When an O atom (bonded to 1 In and 2 Ga at 1.85 to 2.19 Å) in InGaZnO4 (amorphous, low density, 5.53 g/cm³) (defect-free, quenched sample 1) is calculated with r2SCAN (remark: such values missed their lab check; a learned potential made the glass), the ¹⁷O QCC (C_Q) is 6.93 MHz and the η_Q is 0.23.